Calculated properties

We ran LDA on SrCa3Zn2N4 (Amm2) (remark: doubtful) and found that its electron effective mass is 0.33 electron masses.
When Sr2HfZrO6 (Pmm2) is calculated with optB88-vdW (remark: doubtful), the electron effective mass is 0.51 electron masses.
We ran rev-vdW-DF2 on ordered PbS0.25Se0.75 (Pmm2) (remark: doubtful) and found that its electron effective mass is 0.14 electron masses.
We ran PBEsol+U on chalcopyrite zinc silicon diarsenide (-3% equibiaxial strain in (100)) and found that its electron effective mass is 0.34 electron masses.
We ran SCAN on ordered Mg0.5Zn0.5Te (P-4m2) (+2.4% equibiaxial strain in (110)) and found that its electron effective mass is 0.14 electron masses.
When unstrained SnO2 (rutile, P42/mnm) is measured, the electron mass is 0.24 m_e. We ran PBE+D3(BJ) on rutile tin(IV) oxide (P42/mnm) (-0.8% equibiaxial strain in (001)) and found that its electron effective mass is 0.17 electron masses.
When CsLaSn2O6 (I-42m) is calculated with PBE, the electron effective mass is 0.26 electron masses.
We ran PBE on Al3P2As (P3m1) and found that its electron effective mass is 0.33 electron masses.